At the LDA level, zinc blende ZnO with Li on 8.33% of the cation sites and Y on 8.33% of the cation sites (stress-free, one quasi-random Zn40Li4Y4O48 cell) (remark: not checked against measurements) shows a unit-cell dimension a of 4.526 Å.
At the PBEsol level, AlN in the flat-layer P6_3/mmc-type hexagonal structure (planarity imposed), with Be on 4.17% and Ti on 4.17% of cation sites (0 GPa, Al44Be2Ti2N48 quasirandom supercell, single configuration) (remark: not checked against measurements) shows a unit-cell dimension a of 3.292 Å and a unit-cell parameter c of 4.159 Å.
According to LDA, B1-phase AlN with Li occupying 2.08% and Ti occupying 4.17% of cation sites (0 GPa, Al45Ti2LiN48 quasirandom supercell, single configuration) (remark: not checked against measurements) has a unit-cell dimension a of 4.023 Å.
According to PBEsol, perovskite BaZrO3 with 1 Y for Zr and 1 F for O in 8 formula units (lowest arrangement found, stress-free, space group Cm, pseudocubic axes a ≤ b ≤ c) (remark: not checked against measurements) has a length of lattice vector a of 4.194 Å, a unit-cell dimension b of 4.199 Å, a c-axis length of 4.199 Å, a V per formula unit of 73.96 Å³, a mean interoctahedral B–X–B bond angle of 168.0 deg and a largest departure of a unit-cell angle from 90° of 0.2 deg.
At the LDA level, rutile-type TiO2 with 2 In and 1 Mo substituted on the Ti sublattice per 16-formula-unit cell (energetically most favorable arrangement found, stress-free (P1), referred to the ideal rutile cell with a ≤ b) (remark: not checked against measurements; the rutile cell can't hold a distortion that may lower it) shows a length of lattice vector a of 4.594 Å, a unit-cell dimension b of 4.610 Å, a c-axis length of 2.966 Å, a V per formula unit of 31.41 Å³ and a largest departure of a unit-cell angle from 90° of 0.6 deg.
According to PBEsol, polar orthorhombic (Pca21) Hf0.5Zr0.5O2 with La on 6.25% of the cation sites and Cl on 3.12% of the anion sites (stress-free, one quasi-random Hf15Zr15La2O62Cl2 cell) (remark: not checked against measurements) has a unit-cell dimension a of 5.305 Å, a cell length b of 5.097 Å and a unit-cell parameter c of 5.115 Å.
According to LDA, layered La-doped Pca2₁ HfO2, La on 6.25% of cation sites filling adjacent cation planes ⊥ b in turn, with compensating vacancies on 1.56% of O sites (Hf30La2O63 supercell, zero stress) (remark: not checked against measurements) has a unit-cell dimension a of 5.211 Å, a cell length b of 5.007 Å and a unit-cell parameter c of 5.038 Å.
At the LDA level, cation-deficient rocksalt Zn0.67Mg0.33O with 8.33% Al and 4.17% compensating vacancies on the cation sublattice (0 GPa, Zn26Mg16Al4O48 quasirandom supercell, single configuration) (remark: not checked against measurements) shows a unit-cell dimension a of 4.171 Å.
At the r²SCAN+rVV10 level, the polar Pca2₁ phase of Hf0.5Zr0.5O2 with 12.5 cat.% Al and 6.25 cat.% Mo (0 GPa, Hf13Zr13Al4Mo2O64 quasirandom supercell, single configuration) (remark: not checked against measurements) shows a unit-cell dimension a of 5.276 Å, a cell length b of 4.989 Å and a unit-cell parameter c of 5.030 Å.
According to PBEsol, Al-doped layered hexagonal ZnO with charge-compensating cation vacancies (Al on 12.5%, vacancies on 6.25% of cation sites), layers held flat (0 GPa, Zn39Al6O48 quasirandom supercell, single configuration) has a unit-cell dimension a of 3.385 Å and a unit-cell parameter c of 4.420 Å.
At the LDA level, GaN in the flat-layer P6_3/mmc-type hexagonal structure (planarity imposed), with Be on 12.5% and Ge on 12.5% of cation sites (0 GPa, Ga36Be6Ge6N48 quasirandom supercell, single configuration) (remark: not checked against measurements) shows a unit-cell dimension a of 3.209 Å and a unit-cell parameter c of 4.718 Å.
According to LDA, rutile TiO2 with 1 Dy for Ti and 1 F for O in 16 formula units (lowest arrangement found, stress-free, space group Cm, the ideal rutile cell's axes a ≤ b) (remark: not checked against measurements; the rutile cell can't hold a distortion that may lower it) has a length of lattice vector a of 4.572 Å, a unit-cell dimension b of 4.575 Å, a c-axis length of 2.967 Å, a V per formula unit of 31.03 Å³ and a largest departure of a unit-cell angle from 90° of 1.0 deg.